Within PBEsol, rock-salt SiC (space group Fm-3m) is found to have a N(E) within ~0.2 eV of EF of 0.136 states/eV per atom, an energy relative to zinc blende of 654.6 meV atom⁻¹ and a Fermi velocity averaged over the Fermi surface of 5.131 10⁵ m/s. γ-MoC (space group P-6m2, no. 187) was studied in PBEsol, where its N(E) within ~0.2 eV of EF equals 0.211 states/eV per atom, its Fermi velocity averaged over the Fermi surface equals 5.666 10⁵ m/s, its direction-averaged ωp equals 4.296 eV, its bare in-plane plasma frequency ωp,ab equals 4.451 eV, its c-axis unscreened plasma energy equals 3.967 eV and its ⟨ρλ⟩ (orientational average) equals 16.08 10⁻¹⁶ Ω m². Within r2SCAN, fluorite-type PtGa2 is found to have a N(E) within ~0.2 eV of EF of 0.352 states/eV per atom and a Fermi velocity averaged over the Fermi surface of 11.40 10⁵ m/s. Within RPBE, β-LiAl (space group Fd-3m, no. 227) (external pressure of 20 GPa) (remark: doubtful) is found to have a N(E) within ~0.2 eV of EF of 0.149 states/eV per atom. Within LDA, perovskite-type LuRh3B is found to have a N(E) within ~0.2 eV of EF of 0.639 states/eV per atom. MoSi2-type Ti2Pd (space group I4/mmm) (-0.75% biaxial strain in the (001) plane) was studied in PBEsol, where its N(E) within ~0.2 eV of EF equals 0.636 states/eV per atom, its Fermi velocity averaged over the Fermi surface equals 4.137 10⁵ m/s, its direction-averaged ωp equals 4.546 eV, its bare in-plane plasma frequency ωp,ab equals 4.741 eV, its c-axis unscreened plasma energy equals 4.128 eV and its ⟨ρλ⟩ (orientational average) equals 11.05 10⁻¹⁶ Ω m². Within PBE, ZnSe (space group P63/mmc, no. 194) (remark: doubtful) is found to have a N(E) within ~0.2 eV of EF of 0.092 states/eV per atom. collapsed tetragonal CaFe2As2 (space group I4/mmm) was studied in LDA, where its N(E) within ~0.2 eV of EF equals 0.470 states/eV per atom. Within PBEsol, Ba2MgWS6 (space group Fm-3m, no. 225) is found to have a N(E) within ~0.2 eV of EF of 0.240 states/eV per atom, an arithmetic mean of the Voigt and Reuss shear moduli of 25.52 GPa, an E_VRH of 68.04 GPa, a stiffness matrix element C11 of 101.9 GPa, a stiffness matrix element C12 of 50.87 GPa and a stiffness matrix element C44 of 25.52 GPa. Within PBEsol, cubic Laves phase ZrMo2 (biaxially strained by -2.4% in the (001) plane) is found to have a N(E) within ~0.2 eV of EF of 0.546 states/eV per atom, a direction-averaged ωp of 5.130 eV, a bare in-plane plasma frequency ωp,ab of 5.013 eV, a c-axis unscreened plasma energy of 5.355 eV, a ⟨ρλ⟩ (orientational average) of 11.39 10⁻¹⁶ Ω m² and a resistivity–mean free path product in the basal plane of 11.82 10⁻¹⁶ Ω m². Within WC, Hf2Ge (space group I4/mcm, no. 140) is found to have a N(E) within ~0.2 eV of EF of 0.392 states/eV per atom. hexagonal WC (space group P-6m2) (at 5 GPa) was studied in PBEsol, where its N(E) within ~0.2 eV of EF equals 0.145 states/eV per atom, its direction-averaged ωp equals 3.366 eV, its bare in-plane plasma frequency ωp,ab equals 3.404 eV, its c-axis unscreened plasma energy equals 3.290 eV, its ⟨ρλ⟩ (orientational average) equals 24.39 10⁻¹⁶ Ω m² and its resistivity–mean free path product in the basal plane equals 23.13 10⁻¹⁶ Ω m².